According to PBE, rhombohedral aluminum vanadium carbide AlVC2 (R-3m) has a density of states within about 0.2 eV of the Fermi energy of 0.261 states/eV per atom and a Fermi velocity averaged over the Fermi surface of 5.125 10⁵ m/s.